Computed values

Formula & Space group & System & expt. & Functional & Remark & Result \\
\hline
Li3TiCo8Si4 & Pm-3m & - & - & DFT-PBEsol & - & atomic volume 10.2 Å³/atom \\
monoclinic ZrV$_{2}$Te$_{6}$ & C2/m & 2D sheet, 2 layers & - & DFT-r2SCAN & doubtful: the cells may differ in a second way, such as a distortion that only some of them made, so their differences needn't come from the stated change & net magnetization 0.32 μ_B/atom \\
Pt2Pd3Cu & P4/mmm & - & - & DFT-PBEsol & without LO-TO splitting & ω$_{max}$(Γ) 237 cm⁻¹ \\
Y3PdZn3Ge2 & P31m & - & - & DFT-HSE06 & - & electronic density of states near the Fermi level (within about 0.4 eV) 0.294 states/eV per atom \\
orthorhombic Ti$_{4}$O & Pmmm & neutral O vacancy (site 1 of 3), 30-atom cell, Ti-rich & - & DFT (LDA) & doubtful: it includes the strain energy of another functional's geometry & formation energy 0.13 eV \\
orthorhombic Cu$_{2}$HgSnSe$_{2}$Te$_{2}$ & Fmm2 & neutral Se on the Te site, 32-atom cell, from the pure elements & - & BEEF-vdW & doubtful: it includes the strain energy of another functional's geometry & formation energy -0.47 eV \\
InGaAlP3 & Cc & (010) surface, 11.9 Å film & - & DFT-r2SCAN & - & EA 3.93 eV \\
Ta2W3C5 & P-6m2 & neutral C interstitial, 40-atom cell & - & vdW-DF3-opt2 & - & electronic density of states near the Fermi level (within about 0.4 eV) 0.324 states/eV per atom \\
In3P2As & Pmn21 & (100) surface, 6.3 Å film & - & DFT-HSE06 & - & calculated lowest direct band-gap energy E$_{dir}$ 1.603 eV \\
tetragonal LaZn$_{3}$Al(100) surface & I4mm & 4.3 Å film & - & vdW-DF-cx & - & WF 3.14 eV \\
tetragonal BaCuSeF & P4/nmm & - & band gap = 3.0 eV (P4/nmm, 298 K, bulk, undoped) & DFT-PBEsol & - & calculated lowest direct band-gap energy E$_{dir}$ 1.328 eV \\
rhombohedral La$_{2}$Co$_{3}$Ir & R-3m & - & - & MACE-MPA-0 (machine-learned potential) & - & atomic volume 17.2 Å³/atom \\